Simulation summary

[r2SCAN ΔSCF on r2SCAN+rVV10 geometries] OH-terminated m-HfO2(-111) (terminal OH: 2.3 nm⁻², bridging OH: 2.3 nm⁻²), Hf atom (in C2H7HfNO; bonded to O and N, and to 3 O of the surface) of the adsorbed product of the step (O)2Hf(NMe2)2* + H2O → (O)2Hf(NMe2)(OH)* + HNMe2 (earlier: Hf(NMe2)4 binds at O-H and loses NMe2 as HNMe2, then the grafted group loses NMe2 as HNMe2 to another O-H), coverage 0.76 × 10¹⁴ cm⁻² (remark: its lab check passed, but had no case like this; the product may have lower forms; less sure for a transition metal in a compound): core-level Hf 4f7/2 binding-energy shift (relative to the substrate's own line) = -0.38 eV, initial-state part of the Hf 4f7/2 shift (relative to the substrate's own line) = -0.68 eV, final-state (screening) part of the Hf 4f7/2 shift (relative to the substrate's own line) = 0.30 eV
[PBEsol ΔSCF on r2SCAN+rVV10 geometries] α-cristobalite SiO2(101) surface with 4.9 single silanol groups per nm², Hf atom (in Br2HHfS; bonded to S and 2 Br, and to 2 O of the surface) of the adsorbed product of the step O-HfBr3* + H2S → O-HfBr2(SH)* + HBr (earlier: HfBr4 binds at O-H and loses Br as HBr), coverage 0.61 × 10¹⁴ cm⁻² (remark: not checked against measurements; the product may have lower forms; less sure for a transition metal in a compound): core-level Hf 4f7/2 binding-energy shift (relative to Hf bonded to 4 Br in gaseous HfBr4) = -1.01 eV